Calculated properties

crystal  symmetry  system  functional  result
Er2ZnGe3  Fmmm, No. 69  -  r²SCAN  hardening of the highest Raman-active phonon for 1% linear compression 7.21 cm-1
NdVO3  P21/m  -  r²SCAN+U  shear modulus G 86 GPa; Young modulus 223 GPa
Th5CSb3  P63/mcm  -  r²SCAN  shear modulus G 50 GPa; Young modulus 128 GPa
wolframite indium tantalate  -  -  r²SCAN  mean sound velocity (Debye average) 3.39 km s⁻¹; maximum sound velocity over all directions 6.56 km s⁻¹; slowest speed of sound in any crystal direction 2.59 km s⁻¹; Z_ac (polycrystalline) 49.0 MRayl; minimum lattice thermal conductivity at room temperature (Cahill model) 1.09 W m⁻¹ K⁻¹
SrAu3Al4  P4/mmm, No. 123  -  Eliashberg theory (on r²SCAN's linear response, with PBEsol's spin-orbit correction)  λ_ep⟨(ħω)²⟩ in r²SCAN, including any correction for spin–orbit coupling 169 meV²; logarithmic average phonon frequency ω_log in r2SCAN, including any spin-orbit correction 14.0 meV
orthorhombic strontium stannate  Pnma, No. 62  -  r²SCAN, of the electrons alone, at long wavelengths  birefringence 0.008; optical index n 1.996
La2SeF4  R-3m  start: HSE06  G₀W₀@HSE06  min. E_g^dir (G0W0, HSE06 start) 5.71 eV; smallest vertical gap relative to the band gap E_g, both from HSE06-based G₀W₀ 0.00 eV
potassium tetrabromoindate (KInBr4)  Pnna, No. 52  -  r²SCAN  conduction-band effective mass 0.54 m_e
Fe5Co4  I4/mmm, No. 139  -  r²SCAN  cell volume per atom 11 Å^3/atom
lithium perchlorate (LiClO4)  Cmcm, No. 63  -  r²SCAN+rVV10  total magnetic moment per atom 0.0 μB/atom
CrCo6Ga5  P-3m1, No. 164  -  r²SCAN  formation enthalpy -0.1 eV/atom
TaNbO2N2  C2/m  (110) surface  r²SCAN  E_surf 0.9 J m⁻²
Sc3NiC4  Immm, No. 71  -  G₀W₀@r²SCAN  inelastic lifetime τ of 2 eV electrons in the G0W0 approximation 5.4 fs; inelastic mean free path of electrons at 2 eV from one-shot GW 2.04 nm; inelastic mean free path of electrons at 5 eV from one-shot GW 0.5 nm; inelastic lifetime τ of 2 eV holes in the G0W0 approximation 5.1 fs; G0W0 hole inelastic mean free path at 2 eV 1.2 nm
Sc6N5  C2/m, No. 12  (131) surface plane  r²SCAN  work function φ 2.5 eV
Ba2CdAs2  Cmc2_1, No. 36  -  HSE06+D3  formation enthalpy -1.1 eV/atom
cadmium cobaltite (CdCo2O4)  Fd-3m, No. 227  -  r²SCAN+U  density 6.71 g/cm³; E_hull (compound itself excluded from the hull) 1 meV/atom